Computed values

P₄Rb₂SiZn₃ [C222]
functional: r²SCAN+rVV10
modulus of rigidity: 24 GPa
Young's modulus: 61 GPa